Simulation summary

r²SCAN+U run on LaCuZnFeO6 in Pc finished: G = 42.5 GPa, Young modulus = 115 GPa, Poisson's ratio ν = 0.35, calculated density = 6.29 g/cc, K = 111 GPa, universal elastic anisotropy index = 2.5